{"compound": "GdCo3B2", "space_group": "#191", "method": "r2SCAN", "DOS near E_F (about ±0.4 eV) [states/eV per atom]": 0.386, "spin polarisation of the electronic states near the Fermi level [%]": -1.16, "largest atomic spin magnetic moment [μ_B]": 7.005}
{"compound": "Ag2Cu2TiTe4", "space_group": "I-42m", "system": "-0.75% biaxial strain in the (001) plane", "method": "HSE06", "theoretical minimum direct band gap [eV]": 1.787, "elastic strain energy [meV per atom]": 0.538, "average in-plane stress (σ_xx + σ_yy)/2 (tensile > 0) [GPa]": -0.427}
{"compound": "Hf4PtPd", "space_group": "P4/mmm", "method": "PET-OMAD-S (machine-learned potential)", "bulk modulus B [GPa]": 139}
{"compound": "In3AlP3Sb", "space_group": "#160", "method": "PET-OMAD-S (machine-learned potential)", "remark": "doubtful", "mean phonon thermal conductivity κ_ph at a temperature of 300 K [W/m-K]": 15.57, "κ_L perpendicular to c at 300 K [W/m-K]": 14.46, "lattice thermal conductivity parallel to c (300 K) [W/m-K]": 17.80, "orientation-averaged phonon thermal conductivity at 300 K for isotopically pure material [W/m-K]": 15.68}